Simulation summary

According to HSE06 (relaxed in HSE06), V_O defect in amorphous In-Zn oxide, In/Zn = 1/2 (sample mean) (remark: a learned potential made the glass; not checked against measurements) has a minimax barrier for long-range diffusion starting at the lowest-energy site, charge state +2 of 1.23 eV.